Task: estimate the r2SCAN ΔSCF result for an In atom (with a share of the trapped electrons; neighbours O at 2.09, 2.20 and 2.22 Å; nearest metal Zn at 2.91 Å; 3.87 Å from the defect) at interstitial H (charge -1; as a hydroxyl; nearest metals Zn at 2.3 Å, Ga at 2.5 Å, Zn at 2.8 Å, Ga at 2.9 Å and Ga at 3.2 Å) in glassy InGaZnO₄ (remark: not checked against measurements; a learned potential made the glass; it may ionize in a larger cell; metals trap two of the electrons, and in HSE06 such forms are almost never as stable as charge +1; includes a lasting rearrangement of the glass; without the cell's charged background, about 0.2 eV higher per unit of positive charge).
Answer: ΔEB(In 3d) with respect to the pristine-film In average -0.74 eV

Task: estimate the LAK + Boltzmann transport result for Ca-terminated CrB-type CaSi(010) with a flat, clean surface (cut with its top layer 0.75 Å above the next (Si) layer, primitive surface cell) (remark: the same calculation in r2SCAN missed its lab check on pure metals).
Answer: diffuse scattering fraction 1 - p (0 for specular scattering) 0.030, dρ/d(1/t) per surface in the thick-film limit, averaged over transport directions 1.08 μΩ cm nm, thickness-normalised excess resistivity Δρ·d for one surface of a thick film, current in the [001] direction 1.04 μΩ cm nm, thickness-normalised excess resistivity Δρ·d for one surface of a thick film, current in the [100] direction 1.12 μΩ cm nm, degree of diffuse electron scattering 1 - p without relaxation (0 when purely specular) 0.030 and thickness-normalised excess resistivity Δρ·d for one surface of a thick film, 100% diffuse scattering 35.92 μΩ cm nm

Task: estimate the transition-state theory on rev-vdW-DF2//r2SCAN+rVV10 result for the reaction MoO2Cl2 → MoO2Cl* + Cl* at a full inhibitor layer of butanethiol (bound by BuSH → C4H9S* + H*; 5.1 per nm²), less one molecule per cell, on bare C54-TiSi2(001) (1.57 nm² cell, gas at 10 Pa) (remark: not checked against measurements; from a constrained structure, not a true saddle; other bonds change too; the slab has a lower form; with estimated vibrations).
Answer: log10 of the backward rate constant (s⁻¹) at 400 °C 12.4

Task: estimate the PBEsol result for tetragonal ZrO₂ in P42/nmc with Mo at 12.5% of the cation sites and cation vacancies at 6.25% of the cation sites for charge neutrality (zero stress, one Zr₂₆Mo₄O₆₄ special quasirandom structure (SQS)) (remark: not checked against measurements; the tetragonal cell is distorted, and is tetragonal only on average).
Answer: pseudocubic short-axis length 5.089 Å, median of the three pseudocubic lattice parameters 5.096 Å and length of the longest pseudocubic cell edge 5.175 Å

Task: estimate the r2SCAN + dilute-defect thermodynamics result for Zr2Si (I4/mcm) (0.2 at.% excess Si) (remark: this method missed its lab check on diffusion in compounds).
Answer: Q_eff for basal-plane diffusion via Zr vacancies at 300 °C, E_f + Em 4.74 eV

Task: estimate the transition-state theory on RPBE with r2SCAN+rVV10's prefactor result for a single Ir adatom on Ir(111) with 25% of the surface-layer atoms replaced by Zr (remark: not checked against measurements; functionals disagree on its spin; the added element's arrangement is assumed; the prefactor is assumed, and may be tenfold off).
Answer: exchange rate per path with a surface atom at 25 °C 2.3e-06 s⁻¹, exchange rate per path with a surface atom at 100 °C 0.0089 s⁻¹, exchange rate per path with a surface atom at 250 °C 110 s⁻¹ and exchange rate per path with a surface atom at 400 °C 20000 s⁻¹

Q: What does LAK + defect scattering theory give for tungsten substituting for aluminum in AlCu (C2/m) (the 4i Al position whose shortest interatomic distance is 2.43 Å, to Cu, lattice parameter β = 125°) (remark: not checked against measurements)?
A: The Δρ0,avg/c in the dilute limit is 39.9 μΩ cm per at.%.

Q: What does r2SCAN + T-matrix and Boltzmann transport give for an interstitial sodium atom in zinc-blende Ge₀.₅Si₀.₅ (ordered approximant, net defect charge +1 e, 1×10²⁶ defects/m³, e-ph scattering omitted) (remark: this method missed its lab check on dopants that give free carriers; the real, disordered material conducts heat much less well)?
A: The lattice thermal conductivity at room temperature with a boundary scattering length of 20 nm is 8.18 W/(m·K), the lattice thermal conductivity at room temperature with a boundary scattering length of 100 nm is 19.0 W/(m·K) and the lattice thermal conductivity at room temperature with a boundary scattering length of 1000 nm is 44.6 W/(m·K).

Q: What does CCSD(T)//ωB97X-D3(BJ) give for the gas-phase electron-impact dissociative ionization BO(OH) + e⁻ → OH⁺ + BO + 2e⁻ (remark: not checked against measurements)?
A: The thermochemical threshold at 0 K is 18.98 eV.

Q: What does ωB97X-D3(BJ) give for gaseous Ir(NH2NH)(CO)3?
A: The dipole moment is 2.34 D.

Q: What does r²SCAN give for an O atom (bonded to 1 In and 2 Ga at 1.84 to 2.21 Å) in amorphous InGaZnO_x (In/Ga/Zn molar ratio 1/3/2) (quenched sample no. 7, free of defects) (remark: such values missed their lab check; a learned potential made the glass)?
A: The ¹⁷O quadrupole coupling constant (C_Q) is 4.80 MHz and the asymmetry parameter η of the electric field gradient tensor is 0.77.

Task: estimate the r2SCAN+rVV10 on rescaled rev-vdW-DF2 geometries result for the Nb(110) slab with a single Sb-for-Nb substitution at 2.2 Å depth (remark: the same calculation in rev-vdW-DF2 missed its lab check on pure metals).
Answer: E_subst for Sb replacing Nb, with μ(Sb) = E(SbH₃, gas) − (3/2)E(H₂, gas) and μ(Nb) = E(solid Nb) per atom -2.01 eV and energy of segregation from the corresponding site 4.6 Å deep to this site (negative if favorable) 0.52 eV

Task: estimate the r2SCAN+rVV10 result for free-standing wz-AlN(0001) (bulk space group P6_3mc, thickness of 6 cation layers) ((2×2) surface cell of 33 Å², Cl⁻ added to the positive face and H⁺ to the negative face, 2 of each) (remark: not checked against measurements; sensitive to the arrangement of H; the k-mesh can miss a band edge).
Answer: IE (positive polar face) 3.97 eV, ionisation potential at the negatively polarised face 5.06 eV, EA (positive polar face) 3.24 eV, electron affinity of the negative polar surface 4.33 eV and theoretical bandgap (counting any surface states) 0.7 eV

Task: estimate the r2SCAN+rVV10 result for sulfur substituting for tellurium in zinc-blende TeZn.
Answer: sulfur Bader net charge at a total defect charge of 0 -0.96 e

Q: What does optB88-vdW//rev-vdW-DF2 give for the reaction RuCp2(g) + 9 O2(g) → Ru(s) + 8 CO2(g) + 2 CO(g) + 5 H2(g) (remark: this method missed its lab check, putting depositions too far uphill)?
A: The reaction energy (electronic) is -34.67 eV, the reaction free energy ΔG(T = 200 °C, pi = 1 bar for each gas) is -38.33 eV, the reaction free energy ΔG(T = 300 °C, pi = 1 bar for each gas) is -38.94 eV and the reaction free energy ΔG(T = 400 °C, pi = 1 bar for each gas) is -39.58 eV.

Task: estimate the r²SCAN result for a free-standing 1.13 nm thick (110) film of MoSi2 (I4/mmm) (5 atomic layers, with 5.6 N atoms/nm² adsorbed in an ordered layer on the top face).
Answer: optimized spacing between layers 1 and 2, counted from the top surface 2.219 Å, optimized spacing between layers 2 and 3, counted from the top surface 2.272 Å and optimized spacing between layers 3 and 4, counted from the top surface 2.271 Å